Calculated properties

## AsHO₅Te (P2₁/c)
r²SCAN+rVV10 shifted to the HSE06 gap results
nb(589 nm): 1.92
refractive index n in the crystallographic c direction at λ = 589 nm: 1.92
index of refraction for a-polarized light (589 nm): 2.05

## As₂O₃ (C2)
r²SCAN+rVV10 results
E_hull: 15 meV atom⁻¹
cohesive energy Ec: 4.22 eV atom⁻¹
theoretical density: 3.98 g/cc
lab value: As2O3 (phase not stated): cohesive energy = 4.16 eV per atom (heats of formation), density = 3860 kg/m³ (293 K)